First-principles data

GGA-PBEsol predicts that a (111) superlattice composed of the perovskites SrTiO3 and CaZrO3 (2 and 2 cation planes in turn, stress-free, space group R3) (remark: not checked against measurements) has a wavenumber of the lowest-lying optic mode at the Brillouin-zone centre (40-atom cell, no LO–TO splitting) of 77 cm^-1 and a frequency of the hardest optical Γ mode in the 40-atom cell with no LO-TO correction of 811 cm^-1.

r²SCAN gives a Ga atom (neighbours O at 1.84, 1.94, 1.95 and 1.97 Å; nearest metal Ga at 2.68 Å; 1.86 Å from the defect) at an O vacancy (charge +1; the missing O was bonded to 3 Ga; nearest metals Ga at 1.6 Å, Ga at 1.9 Å, Ga at 2.2 Å, In at 3.2 Å and Ga at 3.7 Å) in amorphous ternary oxide containing indium and gallium in a mole ratio of 1 to 2 (remark: a learned potential made the glass; this form is never the stable one in HSE06) a l = 0 component of the spin population in the atom's PAW augmentation sphere of 0.037 electrons, a p spin population ρ_p inside the atom's PAW sphere of 0.048 electrons and a d component of the site-projected spin magnetisation (PAW sphere) of 0.016 electrons.

r²SCAN+rVV10 predicts that a substrate-free Hf0.5Zr0.5O2 film with a thickness of 2 cation layers, cut parallel to the (100) plane of the polar Pca21 crystal (polar c axis, layer-by-layer Hf/Zr ordering, 2 adsorbed H2O per face per 26 Å² surface unit cell) (remark: the same calculation in HSE06 missed its lab check; sensitive to the arrangement of H; the k-mesh can miss a band edge) has a bulk-based ionization potential (IP) of the positive polar face of 6.02 eV and a bulk-referenced IP on the negative side of the polarization of 6.19 eV.

DD-RSH-CAM gives Zr at the Ge position in alpha-germanium(II) selenide in Pnma, no. 62 (remark: a less sure level; less sure for a partly filled d or f shell) an E(+/2+) - E_VBM of 0.59 eV, an E_CBM - E(+/2+) of 0.71 eV, an E(0/+) - E_VBM of 1.17 eV and an E_CBM - E(0/+) of 0.13 eV.

CCSD(T)//ωB97X-D3(BJ) gives the process e⁻ + Ta(SH) → Ta⁻ + SH (DEA, gas phase) (remark: not checked against measurements; a ground state's spin is unsure; an atom's spin-orbit lowering may be too small) an E_th (thermochemical, 0 K) of 3.25 eV.

RPBE ΔSCF on r²SCAN+rVV10 geometries gives a C atom (bonded to H, 2 C and Ru, and to Ir of the surface) of intact adsorbed Ru(EtCp)2 on Ir(111)-(2×2) with 0.25 ML of O in fcc sites (θ = 0.98 nm⁻²) (remark: not checked against measurements; partly dissociated, with a bond stretched by over 18%) a carbon 1s core-electron binding energy plus the adsorbate-free surface's work function, relative to C bonded to H, 2 C and Ru in gas-phase bis(ethylcyclopentadienyl)ruthenium(II) (1.43, 1.43 and 2.18 Å from its heavy neighbours) of 0.63 eV.

GGA-PBEsol gives Ru_4 cluster adsorbed on Ti(0001) (lowest-energy geometry found, no chemical reaction with the support) (remark: the same calculation in r2SCAN+rVV10 missed its lab check; includes a change of the slab's own moment; the program warned about an electronic state; the slab's magnetism may be an artefact) an energy released per atom when isolated adatoms aggregate into the cluster (positive if exothermic) of -0.07 eV and a single-atom removal energy, referenced to an isolated adatom on the surface of -0.06 eV.

HSE gives interstitial H neighboring F at the O position in orthorhombic disilicon dinitride oxide (Si2N2O) in Cmc2_1, no. 36 (charge -1, spin 1/2, about Cs symmetry, nucleus: Si with 1 H at 1.76 Å, 3 N at 1.79 to 1.81 Å, 1 F at 1.90 Å and 1 Si at 2.47 Å, with the most spin, mean of 2 alike) (remark: this charge is never the stable one; the isotropic part lacks core polarization) a weakest principal silicon-29 hyperfine coupling of -251 MHz, a median-magnitude eigenvalue of A(²⁹Si) of -254 MHz and a largest-magnitude principal value of the ²⁹Si hyperfine tensor of -324 MHz.

r²SCAN ΔSCF predicts that an O atom (neighbours Zn at 1.97 Å (which has 4 O), In at 2.07 Å (5 O), Zn at 2.07 Å (4 O), In at 2.20 Å (5 O)) in amorphous InGaZnO4 quenched at 270 K/ps (quenched structure 5, no defects) (remark: not checked against measurements; a learned potential made the glass) has a ΔE_B(O 1s) with respect to the pristine-film O average of 0.52 eV.

HSE06-D3(BJ)//r²SCAN+rVV10 gives the etch step *Ti + *OH + HBr(g) → *Ti-Br + H2O(g) (HBr turning OH into H2O, with its Br going to Ti; once the site has reacted with 1 HBr) on clean TiO2-terminated (001) surface of tetragonal SrTiO3 (cell area 1.21 nm²) (remark: not checked against measurements; the reference surface relaxed to a lower form) a reaction energy from the separated reactants to the separated products of -0.47 eV, an energy of the adsorbed product state with respect to the separated reactants of -1.25 eV and an E_des of the gaseous product of 0.78 eV.

r²SCAN+rVV10 predicts that SF6 adsorbed on bare AlN(10-10) (coverage 1.08 per nm², intact) (remark: at best metastable, as a reacted form is lower in r2SCAN+rVV10) has a Bader charge on the adsorbate (net, positive for electron loss) of -0.07 e and a vacuum level shift ΔE_vac due to adsorption of -0.67 eV.

GGA-PBEsol predicts that SrTiO3 (perovskite, 4 f.u.) with 1 Sc-for-Ti and 1 Nb-for-Ti substitutions (most favorable arrangement found, cell and ions relaxed, space group P1, referred to pseudo-cubic axes a ≤ b ≤ c) (remark: not checked against measurements) has a lattice parameter a of 3.941 angstrom, a lattice parameter b of 3.945 angstrom, a lattice constant c of 3.973 angstrom, a volume per f.u. of 61.76 Å3, an average M–X–M angle between connected octahedra of 166.0 ° and a maximum deviation from 90° of the angles between lattice vectors of 0.1 °.

r²SCAN+rVV10 predicts that tetrakis(dimethylamido)molybdenum adsorbed on a full inhibitor layer of acetylacetone (enol) (bound by Hacac + OH* → C5H7O2* + H2O; 3.6 per nm²) on OH-terminated amorphous Al2O3 (7.2 OH nm⁻²) (supercell area of 1.11 nm²) (remark: not checked against measurements; one patch of a glass that a learned potential made; the slab has a lower form) has a non-dissociative adsorption energy (negative if bound) of -0.64 eV.

HSE predicts that Al at the Si position neighboring Al at the Si position in alpha-quartz silicon(IV) oxide (charge -1, spin 1/2, about C1 symmetry, nucleus: O with 1 Si at 1.58 Å and 1 Al at 1.70 Å, 2.73 Å from the atom with the most spin) has a principal component of A(¹⁷O) with the smallest absolute value of 5.60 MHz, a ¹⁷O principal hyperfine coupling constant (middle by magnitude) of 5.67 MHz, a largest-magnitude principal value of the ¹⁷O hyperfine tensor of -19.9 MHz and a core-polarization contribution to the ¹⁷O isotropic hyperfine coupling constant of 6.93 MHz.

r²SCAN predicts that an isolated 0.59 nm thick (001) slab of tetragonal tantalum monoarsenide (TaAs) in I4_1md, no. 109 (asymmetric slab of 4 atomic layers, Ta-terminated top surface, 300 K, transport along the higher-conductivity in-plane <100> direction) (remark: not checked against measurements; magnetic here, unlike the bulk, perhaps spuriously) has a ballistic conductance per unit width of 4.46 G₀/nm, a ballistic Landauer conductance per cross-sectional area G/A of 0.590 ×10¹⁵ S/m², a (G_bal/A)/(G_bal/A)_bulk of 14.5, an electrical conductivity normalized to the bulk value for the same constant relaxation time of 10.5 and a percentage of ballistic conductance carried by majority-spin electrons of 62 %.

r²SCAN-D4//PBE0-D3(BJ) predicts that the gas-phase reaction Zr(MeCp)2Me(OMe) → Zr(MeCp)2HMe + HCHO (remark: not checked against measurements) has a reaction enthalpy at 298 K of 244.6 kJ/mol.

HSE predicts that Al on Si's site next to S on Si's site in diamond cubic Si in Fd-3m (charge 0, spin 1/2, about Cs symmetry, nucleus: Si with 4 Si at 2.35 to 2.36 Å, 3.66 Å from the atom with the most spin) has a net spin within the atom's Voronoi cell of 0.021 electrons, a local s-channel spin population (PAW-sphere projection) of 0.002 electrons, a p contribution to the site's PAW-sphere spin magnetisation of 0.002 electrons and a N_d↑ − N_d↓ in the atom's PAW sphere of 0.002 electrons.

DD-PBE0 on HSE06 geometries predicts that a vacancy neighboring a substitutional As dopant in cubic carbon (C) in Fd-3m, no. 227 (charge +1, spin 1, about D3d symmetry, nucleus: As with 6 C at 2.02 Å, part of the defect, 2.02 Å from the atom with the most spin) (remark: the isotropic part lacks core polarization) has a Fermi contact hyperfine constant of ⁷⁵As of -207 MHz and an axial hyperfine interaction parameter b for ⁷⁵As (where A∥ = a + 2b) of 3.81 MHz.

r²SCAN+rVV10 gives the removal of one surface atom as InCl(g) on InP(110) slab with 2.0 HCl per nm² adsorbed on its originally bare surface (cell area 1.47 nm²) (remark: not checked against measurements; an upper bound) a removal energy at the easiest site found, with any ligands taken from the surface of 3.11 eV.

harmonic transition-state theory on rev-vdW-DF2 gives Ru(CH2CHCHCH)* → Ru* + CH2CHCHCH* on the Ru(10-15) surface (remark: this method missed its lab check on barriers) a 200 °C forward rate constant, log10(k/s⁻¹) of 8.1, a 300 °C forward rate constant, log10(k/s⁻¹) of 8.9, a 400 °C forward rate constant, log10(k/s⁻¹) of 9.5 and a log10 of the reverse rate coefficient in s⁻¹ per surface site at 300 °C, for unit coverages of the reacting species of 11.6.

r²SCAN+rVV10//rev-vdW-DF2 gives delta-Pd2Al3 (remark: counts from a falsely ferromagnetic state of an element) a formation energy of -0.79 eV/atom.

HSE06 on r²SCAN geometries predicts that an O atom (neighbours Zn at 2.04 Å (which has 5 O), Zn at 2.05 Å (4 O), In at 2.22 Å (6 O), In at 2.31 Å (5 O), In at 2.61 Å (6 O); H at 2.25 Å; 2.25 Å from the defect) at interstitial H (charge 0; as H on metal; nearest metals Zn at 1.7 Å, Zn at 2.2 Å, Zn at 2.6 Å, In at 2.6 Å and Zn at 2.6 Å) in amorphous ternary oxide containing indium and zinc in a mole ratio of 1 to 5 (remark: a learned potential made the glass; this form is never the stable one in HSE06) has a one-third of the trace of the ¹⁷O hyperfine tensor of -31.2 MHz, a principal value of A(¹⁷O) with the smallest magnitude of -15.4 MHz, a principal ¹⁷O hyperfine coupling constant of intermediate magnitude of -15.4 MHz and a largest-magnitude principal value of the ¹⁷O hyperfine tensor of -62.8 MHz.

TASK gives interstitial oxygen near the interface between amorphous Al2O3 and the underlying amorphous InGaZn4O7 (5.4 Å inside a-Al2O3 from interface 2, coordinated by 1 O (q = +2) or 4 Al (q = -2)) (remark: one site in one model; the glass itself may hold the carrier; the defect moves or rebonds away from this site; the same calculation in HSE06 missed its lab check) a thermodynamic transition level ε(+2/0) relative to the valence band maximum of amorphous InGaZn4O7 of 0.06 eV.

HSE predicts that interstitial H neighboring Al at the Hf position in monoclinic hafnium(IV) oxide (charge -1, spin 1/2, about C1 symmetry, nucleus: H with 1 O at 0.97 Å and 1 Hf at 2.56 Å, part of the defect, 2.56 Å from the atom with the most spin) (remark: this charge is never the stable one) has an A_iso(¹H) of 2.28 MHz, a ¹H anisotropic hyperfine constant b (A∥ = a + 2b) of 1.92 MHz, a net spin within the atom's Voronoi cell of 0.007 electrons and a local s-channel spin population (PAW-sphere projection) of 0.001 electrons.